compound, system, functional, remark, result
ligand redistribution InCl₃(g) + Al(C₂H₅)₃(g) → In(C₂H₅)Cl₂(g) + Al(C₂H₅)₂Cl(g), -, ωB97X-D3(BJ), -, 298 K reaction entropy at 1 bar 16.7 J/(mol K); ΣZPE(products) − ΣZPE(reactants) 3.5 kJ/mol
[Zr(NO₂)(OH)₃(H₂O)₂] dissolved in water, "distorted octahedral, singlet, ligand bound by 1 O; ligand, in any protonation state: nitrite", ωB97M-V/SMD//B3LYP-D4 with no outer waters, -, E_HOMO -9.771 eV; lowest virtual orbital energy ε_L (possibly a diffuse state) 0.618 eV; gas-to-solution transfer energy (continuum solvent model) -167.3 kJ/mol; dipole moment 11.35 D
the reaction SiH4* + F* → SiH3* + HF* on Si-terminated IrSi(011) (axes b < a < c), -, harmonic transition-state theory on RPBE//rev-vdW-DF2, -, "log10 k_fwd (s⁻¹ per site, unit coverages) at 200 °C -6.5; log10 k_fwd (s⁻¹ per site, unit coverages) at 300 °C -3.3; log10 k_fwd (s⁻¹ per site, unit coverages) at 400 °C -1.1; log10 k_b (s⁻¹ per site, unit coverages) at 300 °C -0.1"
HCHO on amorphous SiO₂ with 4.1 OH/nm², "coverage 0.69 per nm², intact", r2SCAN+rVV10, "one small patch, and a learned potential made the glass; the surface is metastable, as it has a lower form; at best metastable, as a reacted form is lower in r2SCAN+rVV10", "slab deformation energy 0.16 eV; deformation energy of the adsorbate 0.01 eV; adsorbate-surface interaction energy E_int at the adsorbed geometry -0.89 eV; ΔE_c,nl on adsorption (nonlocal dispersion term) -0.15 eV; ΔZPVE upon adsorption 0.07 eV; maximum harmonic frequency of the adsorbate 3034 1/cm"